Simulation summary

Compound, Space group, System, Method, Remark, Result
"hydroxylated anatase TiO2(001), with 4.7 terminal OH per nm²", -, "Cl atom (bonded to Mo, and to Ti of the surface) of intact adsorbed MoO2Cl2, coverage 0.78 per nm²", r2SCAN+rVV10, the real surface's full reconstruction is left out, "d_Cl-Mo 2.50 Å; chlorine–titanium bond distance to the surface 2.54 Å; height along the surface normal, measured from the adsorbate-free slab's topmost heavy atom 0.9 Å"
bare (10-10) surface of AlN, -, "band of the C-H stretch of CH3 bonded to N (the 5th highest in wavenumber of 6 such; one mode per cell) at the reacting site after the step Hf(NMe2)4 → Hf(NMe2)3* + NMe2*, simulation cell of 0.9 nm²", GGA-PBEsol, "not checked against measurements; the product may have lower forms; rough, from few k-points", "infrared band strength per cell, summed over the two in-plane axes 17 km/mol"
Si dangling-bond defect of the N_2O≡Si type near the interface of Si2N2O on Si(001), -, "3.4 Å into the amorphous Si2N2O from interface 2, total charge 0, reaction: Si• + HF → Si-F + H", HISS, "one path at one site in one model; the released atom ends up bonded, not free; an end point may not be fully relaxed; more than one step, with one saddle converged; not checked against measurements", ΔE_TS vs. DB⁰ + HF(g) 1.64 eV
monoclinic ZrO2, P21/c, "Ge on Zr's site next to Ge on Zr's site, charge -2, atom: Ge with 3 O at 1.93 to 2.03 Å, part of the defect", r2SCAN ΔSCF, such values missed their lab check, "Ge 2p BE shift referenced to the germanium-on-zirconium defect with charge 0 -2.08 eV; initial-state component of the Ge 2p XPS chemical shift, referenced to germanium substituting for zirconium in the 0 charge state -2.08 eV; final-state relaxation contribution to the Ge 2p BE shift (reference: Ge on the Zr sublattice at charge 0) 0.00 eV"
gaseous CCl2BrI, -, name: bromodichloroiodomethane, binary-encounter-Bethe (BEB) theory on G0W0 levels//ωB97X-D3(BJ), this method missed its lab check, maximum total electron-impact ionization cross section 18.1 Å²
a-InGaZnO (In:Ga:Zn = 2:1:2), -, "O atom (bonded to 1 In, 1 Ga and 2 Zn; 2.85 Å from the defect) at an O vacancy with one H 3.5 Å away (charge -1; as H on metal; the missing O was bonded to 2 In and 1 Zn; the metals nearest to the vacant site are In at 1.6 Å, Zn at 1.7 Å, Zn at 1.8 Å, In at 3.6 Å and Zn at 4.0 Å)", r²SCAN, "not checked against measurements; a learned potential made the glass; metals trap two of the electrons, and in HSE06 such forms are almost never as stable as charge +1; without the cell's charged background, about 0.2 eV higher per unit of positive charge; with the core hole its sign may differ", "O 1s binding energy shift in the initial-state approximation, relative to the O mean in the pristine film 0.31 eV; O 1s BE shift (initial state only, same atom, defective minus pristine) -0.10 eV"
polar orthorhombic (Pca21) HfO2 with Sr on 3.12% of the cation sites and Nb on 6.25% of the cation sites, -, "fully relaxed, one Hf29Nb2SrO64 special quasirandom structure (SQS), single-domain, x_1 along the long axis and x_3 along P, with P referenced to fluorite", r²SCAN, not checked against measurements, piezoelectric stress constant e33 -1.30 C/m2; piezoelectric stress constant e31 -2.12 C/m2; piezoelectric stress constant e32 -1.55 C/m2; piezoelectric stress constant e15 -0.29 C/m2; piezoelectric stress constant e24 0.72 C/m2
amorphous In-Zn oxide (In:Zn = 1:3), -, "O atom (bonded to 1 In and 3 Zn; 3.64 Å from the defect) at interstitial H (charge +1; as a hydroxyl; nearest metals Zn at 2.4 Å, Zn at 2.4 Å, Zn at 2.5 Å, Zn at 2.5 Å and In at 3.0 Å)", r²SCAN, "such values missed their lab check; a learned potential made the glass; includes a lasting rearrangement of the glass; the sign means little, as η is near 1", oxygen-17 quadrupolar coupling C_Q 1.62 MHz; EFG asymmetry parameter η 1
COOH adsorbed on Mo(110) precovered with 2.3 (EtCp) per nm², -, 1.75 nm² cell, optB88-vdW//rev-vdW-DF2, the same calculation in rev-vdW-DF2 missed its lab check on clean surfaces, "formation energy referenced to gas-phase H2O, CH4 and H2 0.76 eV"
4H-SiC, -, "nearest-neighbor V(C)–Sc(Si) pair, 4H polytype, charge -2, spin 1/2, on the hexagonal site of C and the quasi-cubic site of Si, about Cs symmetry, nucleus: Sc with 4 C at 2.18 to 2.95 Å, part of the defect and with the most spin", HSE, not checked against measurements, C_Q(⁴⁵Sc) -1.91 MHz; EFG asymmetry parameter η 0.20
"silicon (100) surface (2×1) whose dimers each carry one hydrogen atom and one NH2 group, with all the groups on the same side of the row", -, "Xe atom (no bond to the surface) of reacted XeF2 (split into Xe (with no bond to the surface) and 2 × F (on Si)), adsorbate coverage of 0.85 per nm²", PBEsol ΔSCF on r2SCAN+rVV10 geometries, "its lab check passed, but had no case like this; other products may be lower", binding energy E_b of the xenon 3d5/2 level with respect to the vacuum level of the surface without adsorbates (calibrated to one measured line) 675.07 eV
an O vacancy in amorphous In-Ga oxide (In:Ga = 1:5), -, mean over sites, HSE06 (relaxed in HSE06), a learned potential made the glass; not checked against measurements; the RPA puts such levels lower in energy, (0/2+) transition level below the conduction band 0.15 eV